Calculated properties

| compound | case | theory | remark | result |
|---|---|---|---|---|
| interstitial O2 molecule in InGaZnO4 (amorphous, 270 K/ps cooling) | relative to O2 in the gas phase, Fermi level at the CBM, averaged over positions next to voids | HSE06 | a learned potential made the glass; not checked against measurements, and a related check on crystals missed; without dispersion | formation energy in charge state 0 0.76 eV; formation energy in charge state -1 -0.01 eV; formation energy in charge state -2 -0.40 eV |
| F on O's site in amorphous In-Ga-Zn oxide (In:Ga:Zn = 2:1:3) | at an O site originally bonded to Zn at 1.89 Å, In at 2.05 Å, In at 2.12 Å, Fermi level at the conduction band minimum, against ½F2 and ½O2 | DD-PBE0 | a learned potential made the glass; not checked against measurements; one site in one model | formation energy in charge state +1 -1.35 eV |
| Al(CH3)Cp adsorbed on Al-terminated γ-TiAl(110) | - | r²SCAN+rVV10//rev-vdW-DF2 | the same calculation in rev-vdW-DF2 missed its lab check; the slab's lower magnetic state isn't used | formation energy E_f with respect to solid aluminum and gaseous CH4 and H2 5.93 eV |
| interstitial O in amorphous In-Ga-Zn oxide (In:Ga:Zn = 1:2:1) | at a site where it rests at charge 0 as a peroxide ion, with O bonded to Ga at 1.97 Å, Zn at 2.06 Å, and O bonded to In at 2.15 Å, In at 2.16 Å, Fermi level at the conduction band minimum, against ½O2 | HSE06 (relaxed in HSE06) | a learned potential made the glass; not checked against measurements, and a related check on crystals missed; one site in one model | formation energy in charge state 0 0.69 eV; formation energy in charge state -1 0.55 eV; formation energy in charge state -2 -1.00 eV |
| cyclo-C(CH3)CH2CH2CHCH adsorbed on Ru(0001) | - | rev-vdW-DF2 | this method missed its lab check | E_form using CH4 gas and H2 gas as references 3.91 eV |
| N on O's site in amorphous In-Zn oxide (In:Zn = 1:5) | at an O site originally bonded to Zn at 1.93 Å, Zn at 1.99 Å, Zn at 2.04 Å, Zn at 2.07 Å, Fermi level at the conduction band minimum, against ½N2 and ½O2 | HSE06 | a learned potential made the glass; not checked against measurements, and a related check on crystals missed; a single hole may be bound too weakly; one site in one model | formation energy in charge state 0 4.93 eV |
| vacant O site near the amorphous HfO2/monolayer WSe2 interface | depth 5.0 Å in a-HfO2 from interface 2, 3-fold Hf-coordinated site, EF = EV(1L-WSe2), O2 molecule as reference | HISS | one site in one model; the defect moves or rebonds away from this site; a lower structure may be missing; not checked against measurements | defect formation energy in charge state +2 2.78 eV |
| peroxide center from intrinsic hole trapping in amorphous Ga2O3 (q = +2) | on atoms within a few Å of an O site at the top of the valence band, originally bonded to Ga at 1.76 Å, Ga at 1.83 Å, Fermi level at the conduction band minimum, against the perfect film | DD-PBE0 | a learned potential made the glass; not checked against measurements, and a related check on crystals missed; one site in one model | formation energy in charge state +2 5.52 eV |
| Ti(CH3CH(CH2)CH3)CpCl2 adsorbed on Al-terminated Al3Ti(110) | - | optB88-vdW//rev-vdW-DF2 | the same calculation in rev-vdW-DF2 missed its lab check | energy of formation from Ti(s), CH4(g), HCl(g) and H2(g) 3.57 eV |
| adsorbed SiH2N(C(CH3)(NCH(CH3)2))(CH(CH3)2) species on CoSi2(111) terminated at its Si layer | - | optB88-vdW//rev-vdW-DF2 | the same calculation in rev-vdW-DF2 missed its lab check | ΔEf [CH4(g)/NH3(g)/SiH4(g)/H2(g) reference] 4.27 eV |
| adsorbed Nb(CH3O)3 on Si-terminated NbSi2(10-12) | - | r²SCAN+rVV10//rev-vdW-DF2 | the same calculation in rev-vdW-DF2 missed its lab check | energy of formation from Nb(s), CH4(g), H2O(g) and H2(g) -0.32 eV |
| substitutional nitrogen impurity (N_O) in an amorphous oxide of In and Ga in the atomic ratio 3:1 | on O site, pre-defect bond distances 1.91 Å to Ga and 2.20/2.21/2.33 Å to In, EC − EF = 0, w.r.t. ½N2 and ½O2 | HSE06 | a learned potential made the glass; not checked against measurements, and a related check on crystals missed; one site in one model | formation energy in charge state +1 4.96 eV; formation energy in charge state -1 3.70 eV |
| substitutional nitrogen impurity (N_O) in amorphous In-Ga-Zn-O of composition In:Ga:Zn = 3:2:1 | EF = E_CBM, chemical potentials from ½N2 and ½O2, O site with bonds of 1.89 Å to Ga, 1.94 Å to Zn, and 2.18 and 2.49 Å to In before substitution | DD-PBE0 | a learned potential made the glass; not checked against measurements, and a related check on crystals missed; one site in one model | formation energy in charge state +1 6.14 eV; formation energy in charge state -1 3.49 eV |
| substitutional nitrogen impurity (N_O) in an amorphous oxide of Ga and Zn in the atomic ratio 1:2 | O site originally coordinated by two Ga (1.86, 1.87 Å) and one Zn (2.00 Å), Fermi level at the CBM, referenced to ½N2 and ½O2 | HISS | a learned potential made the glass; not checked against measurements, and a related check on crystals missed; a single hole may be bound too weakly; one site in one model | formation energy in charge state 0 4.59 eV |
| MoCp adsorbed on Mo(110) precovered with 10.7 O per nm² | 1.12 nm² surface supercell | RPBE//rev-vdW-DF2 | the same calculation in rev-vdW-DF2 missed its lab check on clean surfaces; the layer has a lower arrangement that the search missed | formation energy E_f with respect to solid molybdenum and gaseous CH4 and H2 6.28 eV |
| Ti(HN(CH3)2)(N(CH3)2)N adsorbed on N/Ti-terminated TiN(100) | - | r²SCAN+rVV10//rev-vdW-DF2 | the same calculation in rev-vdW-DF2 missed its lab check | energy of formation from Ti(s), CH4(g), NH3(g) and H2(g) 1.51 eV |